DFT results

HSE06 predicts that a neutral Fe interstitial in BaOsFeO6 (P312) (27-atom cell) has a density of states within about 0.4 eV of the Fermi level of 0.156 states/eV per atom, a spin polarisation near the Fermi level of -96.77 %, a net spin moment of the cell of 16 μB and a largest spin moment on one atom of 4.053 μB.